{"formula": "N on O's site with added H near the interface of amorphous HfO2 on amorphous InGa3Zn2O8", "case": "6.4 Å into the amorphous InGa3Zn2O8 from interface 1", "xc": "hybrid DFT (HSE06)", "remark": "one site in one model; the passivant doesn't stay bonded at the defect; not checked against measurements", "binding energy (positive if bound) relative to interstitial H 4.9 Å into the amorphous InGa3Zn2O8 (Fermi level at mid-gap of amorphous InGa3Zn2O8) [eV]": 0.21, "binding energy (positive if bound) relative to interstitial H 4.9 Å into the amorphous InGa3Zn2O8 (Fermi level at the CBM of amorphous InGa3Zn2O8) [eV]": 0.73}